Simulation summary

[AMSET (on r²SCAN's bands)] BaSiP2 (C2/c, no. 15), light: sun, lifetime: 1, gap: HSE06, bands: semilocal: μe in the photovoltaic cell = 31.1 cm² V⁻¹ s⁻¹, μp in the cell = 2.1 cm² V⁻¹ s⁻¹
[r²SCAN] Zr2Ge3(111) (Pmmn, no. 59): specific surface energy = 1.15 J m⁻²